First-principles data

- Yb6Cu23 [Fm-3m, no. 225]: r2SCAN formation energy -0.15 eV/atom
- MoSi2N4 [R3m, no. 160]: r2SCAN+rVV10 formation energy -1.14 eV/atom
- Zr2GeSiSbTe [P-4m2]: r2SCAN formation energy -0.77 eV/atom
- Sr5Bi2Te2 [Cmcm, no. 63]: r2SCAN+rVV10 formation energy -1.46 eV/atom
- Pt2NiGa [Fmmm, no. 69]: r2SCAN formation energy -0.47 eV/atom
- AlTaN2 [P3m1, no. 156]: r2SCAN formation energy -1.32 eV/atom
- Na2PdBr2Cl2 [Cmce]: r2SCAN+rVV10 formation energy -1.35 eV/atom
- BiGeTe3 [P-31m]: r2SCAN+rVV10 formation energy -0.19 eV/atom